Calculated properties

Ge-substituted γ-InSe (R3m, 6.25% Ge on the In site, 1.1×10²¹ cm⁻³), layered bulk, q = 0 dopants in a periodic supercell, site adjacent to 3 Se and 1 In on the +z side of its layer, cell fixed at the host r2SCAN+rVV10 lattice, dopant site 3m, spin-orbit coupling not included / LAK on r2SCAN+rVV10 geometries (remark: not checked against measurements; another form is close in energy, and other methods may prefer it; its carriers are neither clearly free nor bound) / magnetic moment per dopant atom: 0.58 μB / magnetic moment of the germanium atom: 0.10 μB / magnetic moment μNN on the neighbors of Ge: 0.24 μB
2H-MoS2 (P63/mmc) with a substitutional I_S density of 3.7×10²⁰ cm⁻³ (1% of the S sublattice), bulk layered material, ordered neutral dopants, lattice constants fixed at pristine r2SCAN+rVV10 values, SOC neglected / LAK on r2SCAN+rVV10 geometries (remark: not checked against measurements; its carriers are neither clearly free nor bound) / magnetic moment per dopant atom: 0.98 μB / magnetic moment of the iodine atom: 0.05 μB / magnetic moment μNN on the neighbors of I: 0.79 μB
BN in the cubic F-43m structure with 3.12% of the B atoms replaced by Zn (2.7×10²¹ cm⁻³), neutral dopants on a regular lattice, r2SCAN cell of the dopant-free crystal, SOC off / r2SCAN (remark: not checked against measurements; its carriers are neither clearly free nor bound) / magnetic moment per dopant atom: 0.92 μB / magnetic moment of the zinc atom: 0.12 μB / magnetic moment μNN on the neighbors of Zn: 0.35 μB
ZnO:Mo (P6_3mc, N_Mo = 5.9×10²⁰ cm⁻³, substitutional on 1.39% of the Zn sublattice), without spin-orbit coupling, r2SCAN cell size and shape kept as before doping, periodically spaced neutral dopants, local point group 3m / LAK on r2SCAN geometries (remark: not checked against measurements) / magnetic moment per dopant atom: 2.04 μB / magnetic moment of the molybdenum atom: 1.67 μB / magnetic moment μNN on the neighbors of Mo: 0.14 μB